First-principles data

an isolated system of one neutral titanium atom and one neutral technetium atom (lowest electronic state found, classical scattering by the repulsive part of the potential, by centre-of-mass energy) was studied in scalar-relativistic r2SCAN (remark: not checked against measurements), where its momentum-transfer cross section at 100 eV equals 3.55 Å², its momentum-transfer cross section at 300 eV equals 2.34 Å², its momentum-transfer cross section at 1000 eV equals 1.33 Å² and its momentum-transfer cross section at 3000 eV equals 0.675 Å².